When orthorhombic Ca₃Au₄Al₄ (Immm) is calculated with r²SCAN, the resistivity times mean free path along worst axis is 21.3 ×10⁻¹⁶ Ω m².

We ran r²SCAN on Ti3AgN (Cmcm) and found that its energy of formation is -0.8 eV per atom.